Simulation summary

We ran HSE on an O vacancy in a stack of monoclinic HfO2(010) between TiN(001) electrodes with 3.7 more O per nm² (9.6 Å from the electrode's outer plane at interface 2, in the monoclinic HfO2, at a site bonded to 4 Hf, 9.4×10¹³ per cm²) (remark: one site in one model) and found that its charge state at the electrode's Fermi level is 0.00 e, its number of Bader electrons that the electrode gains from the defect is 0.00 and its shortest distance across the vacancy, Hf-Hf is 3.40 Å. When an O vacancy in a stack of monoclinic HfO2(010) between Mo(110) electrodes (4.5 Å from the electrode's outer plane at interface 2, in the monoclinic HfO2, at a site bonded to 3 Hf, 9.4×10¹³ per cm²) is calculated with LAK (remark: one site in one model; another charge is nearly as low), the charge state at the electrode's Fermi level is 1 e and the number of Bader electrons that the electrode gains from the defect is 0.33.